[r2SCAN+rVV10] palladium adatom on tungsten (211) (remark: this method missed its lab check on barriers; the program warned about an electronic state; the slab's magnetism may be an artefact): lowest hopping diffusion barrier = 0.338 eV, Ed (hopping, second easiest direction) = 1.047 eV